First-principles data

Crystal	Symmetry	System	Functional	Remark	Result
Ta60N15O25 in amorphous form	-	melt-quenched, atoms at rest	r2SCAN + Kubo-Greenwood on PBEsol geometries	this method missed its lab check on glasses; the true value may be far higher, owing to localization; a learned potential made the glass	residual resistivity 317 μΩ cm
CuAl2 (copper dialuminide)	I4/mcm	random substitution of aluminum by chlorine, 6.2 per 100 lattice sites, or 9% of the Al sites, atoms at rest, averaged over directions	PBEsol + Kubo-Greenwood	the lattice partly rebuilt itself on relaxing	residual resistivity 61.7 μΩ cm; residual resistivity per defect concentration 10 μΩ cm per % of sites